DFT results

| compound | symmetry | system | method | WF [eV] | experimental value |
|---|---|---|---|---|---|
| rock-salt tantalum carbide | - | (1 0 0) face | r2SCAN | 3.6 | TaC (Fm-3m): work function 3.7 eV (in vacuum, approximate) |
| Ca5Al2Bi6 | Pbam | (1 3 0) face | r2SCAN+rVV10 | 4.1 | - |